First-principles data

Q: What does DFT-PBEsol give for Eu<sub>3</sub>Zn<sub>6</sub>AsP<sub>5</sub> (space group P31m)?
A: The mass density is 6.240 g/cm³, the average nearest-neighbor distance ⟨d<sub>NN</sub>⟩ is 2.519 Å, the lattice parameter a is 7.003 Å, the unit-cell edge length c is 6.755 Å, the average nearest-neighbor distance around P (CN = 4) is 2.436 Å and the average nearest-neighbor distance around As (CN = 4) is 2.512 Å.

Task: estimate the DFT (LDA) result for a freestanding sheet of Pt<sub>2</sub>SSe<sub>3</sub> (space group Cm) (2-layer slab) (remark: doubtful).
Answer: CBM depth below vacuum 5.13 eV

Q: What does DFT-PBE give for a (11-20)-oriented surface of Ge<sub>2</sub>Si (space group P3m1) (4.0 Å thick hydrogen-passivated film)?
A: The ionization energy is 4.95 eV.

Q: What does DFT-PBE give for the (0 1 0) face of Cd₃SSeTe (space group Imm2, #44) (6.6 Å slab)?
A: The specific surface energy is 0.28 J m-2.